Computed values

The (110) surface of chalcopyrite AgGaS2 (I-42d) (18.0 Å film) was studied in r2SCAN, where its avg. NN distance r$_{NN}$ equals 2.326 Å, its film thickness t from the outermost nuclear positions equals 17.33 Å and its minimum interatomic distance equals 2.160 Å.